BEEF-vdW on rescaled rev-vdW-DF2 geometries predicts that inward diffusion of N at the Ti(0001) surface (1.9 N atoms/nm², from its most stable site on the surface to that up to 2.15 Å deep) (remark: the same calculation in rev-vdW-DF2 missed its lab check; magnetic, but relaxed without spin) has an overall activation barrier Ea (not ZPE-corrected) of 0.66 eV.
RPBE//r²SCAN+rVV10 gives the etch step *Ga + *OH + HF(g) → *Ga-F + H2O(g) (HF turning OH into H2O; once the site has reacted with 1 HF) on pristine β-Ga2O3(010) (1.37 nm² slab model) (remark: not checked against measurements; a higher saddle may lie on the way; includes a rearrangement after desorption; the surface is metastable, as it has a lower form) an overall activation barrier including desorption (largest uphill energy difference from any state to a later one) of 0.97 eV.
ωB97M-V//r²SCAN+rVV10 gives the ligand transfer Cl* + Hacac → acac* + HCl, which hands acac to a top Zn atom (originally bonded to 4 Cl) on (100) face of ZnCl2 in the δ phase (A = 1.82 nm² per surface cell) (remark: r2SCAN+rVV10 missed its lab check on barriers; a lower path may exist; the product has a lower form) a maximum energy climb along the path through desorption, from any state to a later one of 1.58 eV.
BEEF-vdW on rescaled rev-vdW-DF2 geometries gives diffusion of F toward the bulk at the Co/Si-terminated CoSi2(110) surface (4.9 at./nm² of adsorbed F (4 per simulation cell), surface-to-subsurface migration of the weakest-bound atom between its most stable sites, final depth up to 2.15 Å, others as surface spectators) (remark: not checked against measurements) an overall activation barrier Ea (not ZPE-corrected) of 4.18 eV.
ωB97M-V//r²SCAN+rVV10 gives the ligand transfer F* + Hhfac → hfac* + HF, which hands hfac to a top Al atom (originally bonded to 2 O and 2 F) on α-Al2O3(0001) slab with a fluorinated surface holding 10.2 F per nm² (A = 1.37 nm² per surface cell) (remark: r2SCAN+rVV10 missed its lab check on barriers; a more strongly bound state lies off this path; the starting site has a lower form) a maximum energy climb along the path through desorption, from any state to a later one of 0.69 eV.
r²SCAN+rVV10 predicts that the reaction O-H* + BCl3 → O-BCl2* + HCl (first ligand exchange) on hydroxylated wurtzite ZnO(10-10) with 3.0 terminal OH, 3.0 bridging OH and 3.0 H2O per nm² (lateral cell area of 1.34 nm²) (remark: this method missed its lab check on barriers; other bonds change too; the path ends above the lowest product, and the step's own rise may be far lower; the products lie above the transition state; the saddle covers only part of the step) has an overall barrier height, largest energy difference between any state and a later, higher one, counting desorption of 1.15 eV.
HSE06-D3(BJ)//r²SCAN+rVV10 with a ωB97M-V cluster correction predicts that the etch step (*O)3Si(OCH3) + HF(g) + HF(g) → (*O)2SiF(OCH3) + *OH + HF(g) (HF breaking the Si-O back bond, with a second HF as the proton's relay) on α-cristobalite SiO2(101) with 4.9 OCH3 per nm² (1.63 nm² slab model) (remark: r2SCAN+rVV10 missed its lab check on barriers; a better way to the gas may need less) has an overall activation barrier including desorption (largest uphill energy difference from any state to a later one) of 1.32 eV.
rev-vdW-DF2//r²SCAN+rVV10 predicts that the ligand transfer Cl* + Hacnac → acnac* + HCl (acnac = 4-iminopent-2-en-2-olate), which hands acnac to a top Mg atom (originally bonded to 5 Cl) on MgCl2(10-14) (1.56 nm² cell) (remark: r2SCAN+rVV10 missed its lab check on barriers; the product has a lower form) has a maximum energy climb along the path through desorption, from any state to a later one of 1.96 eV.
HSE06-D3(BJ)//r²SCAN+rVV10 with a ωB97M-V cluster correction predicts that the reaction SiH3(g) + Cl* → SiH3Cl(g) (abstraction by a radical) at a surface Sn atom next to Ge on Cl-covered Ge(001)-2×1 (2.56 nm² cell) (remark: r2SCAN+rVV10 missed its lab check on barriers; no saddle was found) has an overall barrier height, largest energy difference between any state and a later, higher one, counting desorption of 0.33 eV.
HSE06-D3(BJ)//r²SCAN+rVV10 predicts that the reaction Si-N-H* + Ti(NMe2)4 → Si-N-Ti(NMe2)3* + HNMe2 (next cycle's ligand exchange; following N-H* + SiCl4 → N-SiCl3* + HCl and then N-SiCl3* + NH3 → N-SiCl2(NH2)* + HCl and then N-SiCl2(NH2)* + NH3 → N-SiCl(NH2)2* + HCl and then N-SiCl(NH2)2* + NH3 → N-Si(NH2)3* + HCl; the grafted Si is bonded to one NH of the surface) on β-Si3N4(0001) with 6.0 NH2 and 6.0 NH per nm² (1.50 nm² cell) (remark: r2SCAN+rVV10 missed its lab check on barriers; includes a rearrangement after desorption) has a largest energy rise from any state to any later state along the reaction coordinate, including product desorption of 0.72 eV.
rev-vdW-DF2//r²SCAN+rVV10 gives the etch step (*Si)2(*SiH)SiH + OH(g) → (*Si)2(*SiH)Si• + H2O(g) (OH• taking H) on silicon (100) surface in the 2×1 reconstruction with one hydrogen atom at each end of every dimer (1.18 nm² slab model) (remark: r2SCAN+rVV10 missed its lab check on barriers; no saddle was found; semilocal DFT tends to lower or remove radicals' barriers) an overall activation barrier including desorption (largest uphill energy difference from any state to a later one) of 0.24 eV.
ωB97M-V//r²SCAN+rVV10 gives the ligand transfer F* + AlCl(CH3)2 → Cl* + AlF(CH3)2, which hands Cl to a top Al atom (originally bonded to 5 F) on α-AlF3 (11-20) (A = 1.39 nm² per surface cell) (remark: r2SCAN+rVV10 missed its lab check on barriers; a higher saddle may lie on the way; a lower path may exist; a more strongly bound state lies off this path) a maximum energy climb along the path through desorption, from any state to a later one of 2.03 eV.
HSE06-D3(BJ)//r²SCAN+rVV10 predicts that the etch step *Zr + *OH + HCl(g) → *Zr-Cl + H2O(g) (HCl turning OH into H2O; once the site has reacted with 1 HCl) on bare monoclinic ZrO2(001) (1.07 nm² cell) (remark: not checked against measurements; a higher saddle may lie on the way; a lower path may exist; includes a rearrangement after desorption; the reference surface relaxed to a lower form; the surface is metastable, as it has a lower form) has an overall activation barrier including desorption (largest uphill energy difference from any state to a later one) of 0.51 eV.
ωB97M-V//r²SCAN+rVV10 gives the reaction O-Ti(OiPr)3* → O-TiH(OiPr)2* + Me2C=O (β-hydride elimination; following O-H* + Ti(OiPr)4 → O-Ti(OiPr)3* + iPrOH; the grafted Ti is bonded to one O and one OH of the surface) on hydroxylated anatase TiO2(001) (4.7 terminal OH nm⁻²) (lateral cell area of 1.28 nm²) (remark: not checked against measurements; the path ends above the lowest product, and the step's own rise may be far lower; the saddle may be that of another motion) an overall barrier height, largest energy difference between any state and a later, higher one, counting desorption of 2.51 eV.
RPBE//r²SCAN+rVV10 gives the etch step *NbCl3 + *Cl → NbCl4(g) (the Nb is an adatom, and takes Cl from the terrace) on Nb(110) whose terrace holds 3.3 Cl atoms per nm² (A = 1.23 nm² per surface cell) (remark: not checked against measurements; a higher saddle may lie on the way; the open-shell product is less sure; the saddle may be that of another motion) a maximum energy climb along the path through desorption, from any state to a later one of 3.07 eV.
BEEF-vdW on rescaled rev-vdW-DF2 geometries predicts that outward diffusion of O at the Si-terminated MnP-type RhSi(011) surface (axes b < a < c, the most weakly bound atom of an adsorbed layer of 5.1 O atoms/nm² (4 per cell), with the others left on the surface, from its most stable site up to 2.15 Å deep to that on the surface) (remark: not checked against measurements; the saddle leads to a state with a displaced host atom) has an overall activation barrier Ea (not ZPE-corrected) of 0.54 eV.